Computed values

| Crystal | Space group | System | Theory | Result |
|---|---|---|---|---|
| Ta5Te2 | I4/mmm | - | rVV10 | density of states N(E) averaged over approximately EF ± 0.2 eV 0.680 states/eV per atom; Hill-averaged shear modulus GH 29.41 GPa; VRH Young's modulus 77.10 GPa; C11 174.2 GPa; C12 54.08 GPa; C13 33.60 GPa |
| Ca2PtP | Amm2 | (010) surface, 8.6 Å film | HSE | density of states N(E) averaged over approximately EF ± 0.2 eV 0.411 states/eV per atom |